Q: What does r²SCAN ΔSCF on r²SCAN+rVV10 geometries give for a surface Al atom (bonded to F and 4 O, and to N of the adsorbate; 1.6 Å below the adsorbate-free surface's top heavy atom) beside intact adsorbed trisilylamine on a-Al$_2$O$_3$ with F coverage of 7.2 nm⁻² (adsorbed at an areal density of 0.90/nm²) (remark: its lab check passed, but had no case like this; one small patch, and a learned potential made the glass; the surface is metastable, as it has a lower form)?
A: The XPS chemical shift of Al 2p3/2 from the substrate component is 0.58 eV, the initial-state part of BE(Al 2p3/2) − BE(substrate Al 2p3/2) is 0.62 eV and the ΔBE_final(Al 2p3/2) vs. substrate peak is -0.04 eV.

Task: estimate the r²SCAN ΔSCF on r²SCAN+rVV10 geometries result for a surface Al atom (bonded to 6 Ru and 3 Al, and to N of the adsorbate; 0.2 Å above the adsorbate-free surface's top heavy atom) beside intact adsorbed ZrCp(NMe2)3 on clean RuAl(110) (adsorbed at an areal density of 1.00/nm²) (remark: its lab check passed, but had no case like this).
Answer: XPS chemical shift of Al 2p3/2 from the substrate component 0.62 eV, initial-state part of BE(Al 2p3/2) − BE(substrate Al 2p3/2) 0.72 eV and ΔBE_final(Al 2p3/2) vs. substrate peak -0.10 eV